r2SCAN+SOC gives the (10-10) surface of Hf3IrAu2Al3 (P-62m) (17.3 Å film) (remark: doubtful: it includes the strain energy of another functional's geometry) a surface energy of 2.05 J/m².
PET-MAD-S 1.6 (machine-learned potential) predicts that Al₃Ca₂(100) surface (Fdd2) (5.1-Å-thick slab) has a surface energy of 0.87 J/m².
PET-OMat-S (machine-learned potential) predicts that HfScMg(100) surface (P4/nmm) (9.5-Å-thick slab) has a surface energy of 1.23 J/m².
hybrid DFT (HSE06) predicts that ordered Mg₀.₅Cd₀.₅S₀.₅Se₀.₅(100) surface (Pmn2₁) (8.3-Å-thick slab) has a surface energy of 0.39 J/m².
hybrid DFT (HSE06) gives Au₂MgCa(110) surface (P4/mmm) (7.2-Å-thick slab) (remark: doubtful: it includes the strain energy of another functional's geometry) a surface energy of 0.69 J/m².
hybrid DFT (HSE06) gives ScY₂LaO₆(010) surface (Cm) (7.4-Å-thick slab) a surface energy of 1.01 J/m².
r2SCAN+rVV10 predicts that Nb₅Ta₆(100) surface (C2/m) (11.7-Å-thick slab) (remark: doubtful: it includes the strain energy of another functional's geometry) has a surface energy of 2.97 J/m².
hybrid DFT (HSE06) predicts that AlZnPdBa(112̄0) surface (R3m) (6.5-Å-thick slab) (remark: doubtful: it includes the strain energy of another functional's geometry) has a surface energy of 0.69 J/m².
r2SCAN+SOC predicts that InPd₂(010) surface (Pnma) (10.4-Å-thick slab) has a surface energy of 1.33 J/m².
EAM (force field) predicts that Cu₃Ni₈(100) surface (C2/m) (11.3-Å-thick slab) has a surface energy of 3.24 J/m².
r2SCAN+SOC gives Pt₂CaGeSi(100) surface (P4/nmm) (12.7-Å-thick slab) a surface energy of 0.91 J/m².
DFT (LDA) gives InCuAgY(110) surface (F4̄3m) (4.8-Å-thick slab) (remark: doubtful: it includes the strain energy of another functional's geometry) a surface energy of 1.29 J/m².
DFT (r2SCAN) gives the (101) surface of CaLaCo4P4 (P4/mmm) (10.6 Å film) a surface energy of 1.38 J/m².
r2SCAN+D3(BJ) predicts that Zn₃SSeTe(100) surface (Imm2) (8.1-Å-thick slab) (remark: doubtful: it includes the strain energy of another functional's geometry) has a surface energy of 0.50 J/m².
DFT (PBEsol) gives Ac₂SrS₂H₄(100) surface (I4/mmm) (6.2-Å-thick slab) a surface energy of 1.02 J/m².
DFT (r2SCAN) predicts that the (11-20) surface of IrCo7 (R-3m) (5.1 Å film) (remark: doubtful: the cells may be in different spin or electronic states, so their differences needn't come from the stated change) has a surface energy of 2.54 J/m².